First-principles data

crystal & system & functional & remark & ΔG$_{rxn}$ (100 °C, 1 bar) [kJ/mol] & ΔG$_{rxn}$ (200 °C, 1 bar) [kJ/mol] & ΔG$_{rxn}$ (300 °C, 1 bar) [kJ/mol] & ΔG$_{rxn}$ (400 °C, 1 bar) [kJ/mol] \\
\hline
gas-phase protolysis Rh(Me-amd)(CO)$_{2}$ + HCOOH → Rh(HCOO)(CO)$_{2}$ + HMe-amd & HMe-amd: N,N'-dimethylacetamidine, Me-amd: N,N'-dimethylacetamidinate & ωB97M-V//ωB97X-D3(BJ) & this method missed its lab check on transition metals' reaction enthalpies & 6.5 & 4.4 & 2.2 & -0.2 \\